formula & space group & case & theory & longest Sn–X distance (X = first-shell neighbor) [Å] & volumetric change [%] \\
\hline
Ge9 Sn1 & Imm2 & pressurized to 4 GPa & DFT (PBEsol) & 2.584 & -5.331 \\